- diffusion of Zr along the Cu(111)–TaN(0001) coincidence boundary, with N-terminated WC-type TaN, 4:3 supercell match, relative rotation 30°, with the strain (-0.6% and -0.6%) applied to TaN: r²SCAN (remark: this method missed its lab check; an idealized interface; may depend on the cell's width) migration barrier of the pair of substitutional Zr and a vacancy on Cu sites (along [-101]) 1.51 eV, migration barrier of the pair of substitutional Zr and a vacancy on Cu sites (along [1-21]) 1.51 eV